{"formula": "zinc blende ZnO with S on 4.17% of the anion sites", "case": "stress-free, Zn48O46S2 cell", "xc": "r2SCAN+rVV10", "average Bader charge of Zn [e]": 1.27, "average Bader charge of O [e]": -1.28, "average Bader charge of S [e]": -0.99}
{"formula": "Zn:ZrO2 in the antipolar Pbca phase, 3.12 cation% Zn, with compensating V_O on 1.56% of O sites", "case": "clamped to the polar phase's (001) plane at +2% biaxial strain, in its own lowest orientation, one quasi-random Zr31ZnO63 cell", "xc": "r2SCAN+rVV10", "average Bader charge of Zn [e]": 1.37, "average Bader charge of Zr [e]": 2.69, "average Bader charge of O [e]": -1.34}
{"formula": "Be-substituted wurtzite ZnO (25% cation-site substitution)", "case": "(0001) film at 0% biaxial strain, one quasi-random Zn36Be12O48 cell", "xc": "r2SCAN+rVV10", "average Bader charge of Zn [e]": 1.28, "average Bader charge of O [e]": -1.41}
{"formula": "Ca-substituted wurtzite ZnS (41.7% cation-site substitution)", "case": "stress-free, one quasi-random Zn28Ca20S48 cell", "xc": "r2SCAN+rVV10", "average Bader charge of Zn [e]": 0.96, "average Bader charge of Ca [e]": 1.51, "average Bader charge of S [e]": -1.19}
{"formula": "zinc and molybdenum co-doped ZrO2, monoclinic P21/c polymorph, 6.25% and 6.25% of cation sites respectively", "case": "stress-free, one quasi-random Zr28Zn2Mo2O64 cell", "xc": "r2SCAN+rVV10", "average Bader charge of Zn [e]": 1.41, "average Bader charge of Zr [e]": 2.68, "average Bader charge of Mo [e]": 2.85, "average Bader charge of O [e]": -1.31}